r2SCAN predicts that Ni5Ag3 (#65) has a volume per atom of 13.0 Å^3/atom.

v2-sregTM predicts that Ca4GeSe5 (#79) has a computed Eg^dir of 2.264 eV.